First-principles data

[RPBE on r2SCAN+rVV10 geometries] a shorted capacitor of polar (Pca21) HfO2 (111) between Ru(0001) electrodes, 6 cation planes thick, hcp Ru strained to fit the film, abrupt single-domain model, polarization counted from cubic fluorite, with 1 O added for each outermost cation at its top interface (remark: not checked against measurements; such voltages were far off in lab checks, mostly with the wrong sign): built-in voltage (top electron barrier minus bottom, at zero displacement field) = 0.66 V
[r2SCAN+rVV10] short-circuited Mo(110)/Hf₀.₅Zr₀.₅O₂(001)/Mo(110) capacitor with a polar Pca2_1 film, single-domain ordered alloy 8 cation planes thick, atomically sharp interfaces, body-centered cubic molybdenum strained to the film, polarization measured from cubic fluorite, top contact with 1/2 additional hydrogen atoms per outermost cation (remark: not checked against measurements; such voltages were far off in lab checks, mostly with the wrong sign): built-in voltage (top electron barrier minus bottom, at zero displacement field) = 0.15 V